formula; space group; system; theory; remark; surface energy per unit area [J m⁻²]
monoclinic ordered AlP0.8Sb0.2; Cm; (010) surface, 4.0 Å thin film; r2SCAN+SOC; doubtful: it includes the strain energy of another functional's geometry; 0.71
tetragonal intermetallic CoPt; P4/nmm; (001) surface, 14.4 Å thin film; HSE06; doubtful: it includes the strain energy of another functional's geometry; 0.93
hexagonal intermetallic Y3PtIn3Sn2; P-62m; (10-10) surface, 19.5 Å thin film; HSE12s; doubtful: it includes the strain energy of another functional's geometry; 0.68
orthorhombic intermetallic CrRu3; Pmmn; (001) surface, 9.2 Å thin film; optB88-vdW; doubtful: it includes the strain energy of another functional's geometry; 2.82
monoclinic tantalum tin oxide (Ta2SnO6); C2/m; (010) surface, 7.7 Å thin film; MACE-MPA-0 (machine-learned potential); -; 0.51
hexagonal intermetallic Mg2Ga; P-62m; (10-10) surface, 14.0 Å thin film; PBEsol; -; 0.74
tetragonal intermetallic Ru4FeIr4; I4/mmm; (110) surface, 11.3 Å thin film; HSE06; doubtful: it includes the strain energy of another functional's geometry; 3.18
tetragonal intermetallic WPt2Cu; P4/mmm; (110) surface, 3.9 Å thin film; LDA; doubtful: it includes the strain energy of another functional's geometry; 2.75